Simulation summary

TaSnSe4 [P2/m] by PET-OMAD-S (machine-learned potential) (remark: doubtful: it includes the strain energy of another functional's geometry) -> formation energy per atom -0.55 eV/atom
orthorhombic Fe3CoPdNi [Amm2] by PET-OMat-S (machine-learned potential) -> formation energy per atom 0.01 eV/atom
GeSiN2O [P21] by r2SCAN+D3(BJ)-ATM -> formation energy per atom -1.27 eV/atom
tetragonal PdPt3SiGe3 [I4mm] by DFT (r2SCAN) -> formation energy per atom -0.42 eV/atom
cubic NiPdAl4O8 [F-43m] by revPBE (remark: doubtful: it includes the strain energy of another functional's geometry) -> formation energy per atom -1.91 eV/atom
ZrTiTe4, sheet by r2SCAN+SOC (remark: doubtful: it includes the strain energy of another functional's geometry) -> formation energy per atom -0.90 eV/atom
orthorhombic CdZn3S2O2 [Amm2] by r2SCAN+D3(BJ) -> formation energy per atom -1.18 eV/atom
Ca3SnH2 [Cmcm] by DFT (r2SCAN) (remark: doubtful: it includes the strain energy of another functional's geometry) -> formation energy per atom -0.74 eV/atom
CuPt-ordered In0.5Al0.5P [R3m] by rVV10 (remark: doubtful: it includes the strain energy of another functional's geometry) -> formation energy per atom -0.41 eV/atom
orthorhombic HfTiGe2Si2 [F222] by DFT-PBE -> formation energy per atom -0.44 eV/atom
TiCrCl6 [R3], sheet, 1 layer by MACE-MPA-0 (machine-learned potential) (remark: doubtful: it includes the strain energy of another functional's geometry) -> formation energy per atom -1.49 eV/atom
trigonal CrNiTe2 [P-3m1] by PET-OMat-S (machine-learned potential) -> formation energy per atom -0.11 eV/atom
tetragonal TaMoGe2Si2 [I41md] by AM05 -> formation energy per atom -0.41 eV/atom
rhombohedral Zr3N2 [R-3c] by DFT-PBE (remark: doubtful: it includes the strain energy of another functional's geometry) -> formation energy per atom -1.44 eV/atom
vacancy-ordered double perovskite Rb2PdCl6 [Fm-3m] by DFT-PBEsol -> formation energy per atom -1.25 eV/atom
trigonal Be2AlNi3 [P-3m1] by SevenNet-0 (machine-learned potential) -> formation energy per atom -0.53 eV/atom